Simulation summary

formula & space group & system & theory & remark & result \\
\hline
B4 zinc oxide & - & Mg at an interstitial site (Mgᵢ) & HSE06 & further charges may be stable & charge-state transition level (2+/+) referenced to the VBM 2.40 eV; charge-state transition level (2+/+) under the CBM 0.13 eV; charge-state transition level (+/0) under the CBM 0.03 eV \\
Ag3Sn2Si3P6 & I-43m & Ag vacancy & HSE06 & - & charge-state transition level (0/-) referenced to the VBM 0.02 eV; charge-state transition level (0/-) under the CBM 0.49 eV \\
boron nitride & F4̄3m & vacancy-S pair (V_{N}–S_{N}) & PBE0 & S_N–v_N(0) can rearrange into a lower defect; S_N–v_N(-2) can rearrange into a lower defect; S_N–v_N(-2) has rearranged away from the named sites; S_N–v_N can rearrange into a lower defect & charge-state transition level (0/2-) referenced to the VBM 5.44 eV \\
Cd₂SeTe & I4̄2d & vacancy on the Te sublattice (V_{Te}) & r²SCAN+rVV10 with HSE06 band edges & further charges may be stable & charge-state transition level (2+/0) referenced to the VBM 0.87 eV; charge-state transition level (2+/0) under the CBM 0.59 eV \\
alpha-Al2O3 & R-3c & Mg on Al's site next to Zr on Al's site & HSE06 & - & charge-state transition level (+/0) referenced to the VBM 0.38 eV; charge-state transition level (+/0) under the CBM 7.73 eV; charge-state transition level (0/-) referenced to the VBM 6.56 eV; charge-state transition level (0/-) under the CBM 1.54 eV; charge-state transition level (-/2-) referenced to the VBM 7.92 eV; charge-state transition level (-/2-) under the CBM 0.18 eV \\
Ag₃BiO₃ & I4₁ & antisite Ag on the Bi sublattice (Ag_{Bi}), Wyckoff position 8b at (0.1, 0.78, 0.63) & HSE06 & further charges may be stable & charge-state transition level (0/-) referenced to the VBM 0.18 eV; charge-state transition level (0/-) under the CBM 2.44 eV; charge-state transition level (-/2-) referenced to the VBM 0.93 eV; charge-state transition level (-/2-) under the CBM 1.69 eV \\
defect spinel O₈Ti₃Zn₂ & - & Al dopant on a Ti site (Al_{Ti}) & HSE06 & further charges may be stable & charge-state transition level (+/-) referenced to the VBM 1.02 eV; charge-state transition level (+/-) under the CBM 3.39 eV \\
MgP₂ & P4₃2₁2 & Se dopant on a P site (Se_{P}), Wyckoff position 8b at (0.02, 0.02, 0.63) & r²SCAN with HSE06 band edges & - & charge-state transition level (+/0) referenced to the VBM 1.45 eV; charge-state transition level (+/0) under the CBM 0.71 eV; charge-state transition level (0/-) referenced to the VBM 1.51 eV; charge-state transition level (0/-) under the CBM 0.64 eV \\
Si2N2O & Cmc21 & Al on Si's site next to Al on Si's site & r²SCAN & - & charge-state transition level (0/-) referenced to the VBM 0.33 eV; charge-state transition level (-/2-) referenced to the VBM 1.41 eV \\
AsCd₂P₃Si₂ & C2 & Li dopant on a Cd site (Li_{Cd}) & DD-RSH-CAM & - & charge-state transition level (0/-) referenced to the VBM 0.03 eV; charge-state transition level (0/-) under the CBM 1.91 eV \\
4H-silicon carbide & P6₃mc & B dopant on a Si site (B_{Si}) & HSE06 & at or just beyond a band edge in HSE06 & charge-state transition level (+/0) referenced to the VBM -0.08 eV; charge-state transition level (+/0) under the CBM 3.22 eV \\
Lu2Ge2O7 & P-1 & O vacancy, site 2i at 0.04 0.9 0.64 & HSE06 & further charges may be stable & charge-state transition level (2+/0) referenced to the VBM 3.33 eV; charge-state transition level (2+/0) under the CBM 1.98 eV \\